Calculated properties

1. ordered Zr0.25Ti0.75O2 in No. 121: MS2 (remark: doubtful: it includes the strain energy of another functional's geometry) mixing enthalpy with respect to P42/nmc ZrO2 and P42/nmc TiO2 -3.983 meV/atom
2. ZrTiO4 in I41/a: PBEsol (remark: doubtful: it includes the strain energy of another functional's geometry) mixing enthalpy with respect to P42/nmc ZrO2 and P42/nmc TiO2 -57.67 meV/atom